Simulation summary

When perovskite-type TmRh3B is calculated with r2SCAN, the shear modulus is 98 GPa and the modulus of elasticity in tension is 253 GPa. We ran r2SCAN on the (0001) surface of RbYTe2 in P63/mmc and found that its surface formation energy is 0.40 J/m2.